DFT results

Within LDA, zinc-blende SiGe in F-43m, no. 216 is found to have a longitudinal sound speed in the polycrystalline material of 6.383 km s⁻¹, a S-wave velocity of the polycrystalline material of 3.804 km s⁻¹ and a θD from elastic constants of 454.9 K.
cubic ScFe3C in Pm-3m, no. 221 (in the Fe3AlC lattice) was studied in MACE-MPA-0 (machine-learned potential), where its longitudinal sound speed in the polycrystalline material equals 6.816 km s⁻¹, its S-wave velocity of the polycrystalline material equals 3.246 km s⁻¹ and its θD from elastic constants equals 496.3 K.
Within PBE+D3(BJ), orthorhombic AlGaInP3 in Imm2, no. 44 is found to have a longitudinal sound speed in the polycrystalline material of 5.921 km s⁻¹, a S-wave velocity of the polycrystalline material of 3.318 km s⁻¹ and a θD from elastic constants of 392.4 K.
Within PBE, CdO in Fm-3m is found to have a longitudinal sound speed in the polycrystalline material of 4.878 km s⁻¹, a S-wave velocity of the polycrystalline material of 2.366 km s⁻¹ and a θD from elastic constants of 331.2 K. Experiment gives it a Debye temperature of 450 K.